When the initial uptake of HfCl4 with no inhibitor on amorphous MoO$_{3}$ surface (4.1 OH nm⁻²) representing the native oxide on Mo relative to the amorphous SiO$_{2}$ surface (4.1 OH nm⁻²) (precursor gas at 10 Pa) is calculated with transition-state theory on HSE06-D3(BJ)//r²SCAN+rVV10 (no better than guessing on published processes) (remark: r2SCAN+rVV10 missed its lab check on sticking probabilities; first steps on ideal surfaces, not a film's selectivity; one patch of a glass that a learned potential made; the slab has a lower form; this approach missed its lab check on selectivity), the log10(rate on oxidised Mo / rate on SiO$_{2}$) at 150 °C is -0.2, the log10(rate on oxidised Mo / rate on SiO$_{2}$) at 250 °C is -0.4 and the log10(rate on oxidised Mo / rate on SiO$_{2}$) at 350 °C is -0.7.
When B on Ga's site next to interstitial H in zinc-blende GaAs (F-43m) (charge 0, C3v symmetry) is calculated with DFT (r2SCAN), the bond length r(B–H) at the defect centre (64-site cell, one-point Brillouin-zone sampling) is 1.237 Å and the total spin magnetic moment is 1 Bohr magnetons.
When the gas-phase reaction Sn(allyl)Me3 → SnMe3 + allyl is calculated with ωB97M(2)//PBE0-D3(BJ) (remark: not checked against measurements), the reaction enthalpy for bond cleavage at 298 K is 235.8 kJ/mol.
When the gas-phase dissociative ionization e⁻ + MoCl3(NMe2) → MoCl2(NMe2)⁺ + Cl + 2 e⁻ is calculated with PBE0-D3(BJ)//ωB97X-D3(BJ) (remark: not checked against measurements), the reaction threshold energy from thermochemistry at 0 K is 11.05 eV.
When O-vacancy defect near the interface of an amorphous HfO$_{2}$ film on amorphous InGaZn$_{4}$O$_{7}$ (0.6 Å into the amorphous InGaZn4O7 from interface 1, total charge 0, reaction: the O vacancy + H2 → 2 H on its cations) is calculated with HISS (remark: one path at one site in one model; the H2 is bound to the site; the reactants have a lower arrangement; not checked against measurements), the forward energy barrier is 0.09 eV.
When the reaction MoCl5 → MoCl4* + Cl* at a full inhibitor layer of acetylacetone (enol) (bound by Hacac + OH* → C5H7O2* + H2O; 3.3 per nm²), less one molecule per cell, on a-HfO$_{2}$ slab with 6.7 surface OH per nm² (A = 1.19 nm², P = 10 Pa) is calculated with transition-state theory on optB88-vdW//r²SCAN+rVV10 (remark: not checked against measurements; from a constrained structure, not a true saddle; one patch of a glass that a learned potential made; the top may be a constrained point on the way into the layer; with estimated vibrations), the log10 k$_{fwd}$ (k$_{fwd}$ in s⁻¹, adsorbed reactant) at 400 °C is 7.6.
When the aqueous cleavage of the Si-O bond of SiH3-OH by H3PO4 (3 further explicit waters, etchant at 1 mol/L, associative path) is calculated with ωB97M-V/SMD//B3LYP-D4 (remark: this method missed its lab check; the change with temperature is unreliable), the Gibbs free energy barrier at 80 °C (largest rise from the reactants or any preceding minimum) is 70.2 kJ/mol, the decadic logarithm of the Eyring–Polanyi rate per bond in s⁻¹ at 80 °C with etchant at 1 mol dm⁻³ is 2.5, the Gibbs free energy barrier at 160 °C (largest rise from the reactants or any preceding minimum) is 84.8 kJ/mol and the decadic logarithm of the Eyring–Polanyi rate per bond in s⁻¹ at 160 °C with etchant at 1 mol dm⁻³ is 2.7.
When the band of the O-H stretch of hydrogen-bonded OH bonded to Si (the lower in wavenumber of 2 such; one mode per cell) at the reacting site before the step O-H* + SiMe2(NMe2)2 → O-SiMe(NMe2)2* + CH4 on amorphous SiO2 with 4.1 OH per nm² (1.5 nm² cell) is calculated with DFT-PBEsol (remark: not checked against measurements; one small patch, and a learned potential made the glass), the I$_{IR}$ per cell (E ⊥ surface) is 0.1 km/mol.
We ran r²SCAN+rVV10//rev-vdW-DF2 on Al(CH3CH(CH2)CH3)2I adsorbed on Al-terminated γ-TiAl(110) (remark: the same calculation in rev-vdW-DF2 missed its lab check; some starts fell apart, so it may be short-lived; the slab's lower magnetic state isn't used) and found that its adsorption energy E$_{ads}$ (negative = bound) is -1.68 eV and its E$_{f}$ (vs. Al(s), CH$_{4}$(g), HI(g), H$_{2}$(g)) is 3.03 eV.
We ran PBEsol with a finer k-mesh on r²SCAN+rVV10 geometries on a shorted FeCAP made of (001)-oriented Pca21 ZrO$_{2}$ and Ru(0001) electrodes (abrupt-interface single-domain slab with 8 cation planes, film lattice imposed in plane on hcp Ru, zero of polarization at cubic fluorite) (remark: the same calculation in HSE06 missed its lab check; the electrode is strained by up to 5.5%) and found that its n-type Schottky barrier with polarisation pointing away from the interface is 1.71 eV, its electron Schottky barrier height with polarization pointing toward the interface is 1.89 eV, its p-type Schottky barrier with polarisation pointing away from the interface is 2.14 eV and its Φ$_{p}$ (P pointing toward the interface) is 1.96 eV.
We ran r²SCAN-D4//PBE0-D3(BJ) on the gas-phase reaction PMe2(tBu) → PMe2 + tBu and found that its reaction enthalpy for bond cleavage at 298 K is 239.1 kJ/mol.
When the elementary step H$_{2}$* → 2H* on Rh(211) with a H precoverage of 15.0 × 10¹⁴ atoms/cm² (in-plane cell area 1.07 nm²) is calculated with r²SCAN+rVV10//rev-vdW-DF2 (remark: not checked against measurements; a pose with a barely broken bond is lower; an adsorbed state may be short-lived; only a state on top of the layer, and a chemisorbed one may have been missed; it may split as it lands; the slab's lower magnetic state isn't used), the reaction energy at infinite separation of the adsorbed species is -0.91 eV.